## AlFeMo (I4mm), (100) face, film thickness 5.7 Å
MACE-MPA-0 (machine-learned potential) results
surface energy σ: 2.46 J/m2

## TaW (Cmmm), (010) surface, 6.9 Å film
MACE-MPA-0 (machine-learned potential) results
surface energy σ: 2.83 J/m2

## rhombohedral Bi (R-3m), (11-20) surface, 9.1 Å film
PBEsol results
surface energy σ: 0.43 J/m2
lab value: Bi (phase not stated): mean surface energy 0.501 J/m² (509 to 518 K)

## As2Ga3Sb (Imm2), (100) face, film thickness 6.2 Å
PBE results
remark: doubtful: it includes the strain energy of another functional's geometry
surface energy σ: 0.55 J/m2

## W3Ge2Si4 (Fmm2), (100) surface, 6.9 Å film
PBE results
surface energy σ: 2.01 J/m2

## BaSn (Cmcm), (001) face, film thickness 14.2 Å
SevenNet-l3i5 (machine-learned potential) results
surface energy σ: 0.31 J/m2

## AgInS2 (R-3m), (11-20) face, film thickness 5.7 Å
PET-OMat-S (machine-learned potential) results
surface energy σ: 0.59 J/m2

## TaNbP2 (Pmm2), (010) surface, 14.9 Å film
r2SCAN results
surface energy σ: 2.81 J/m2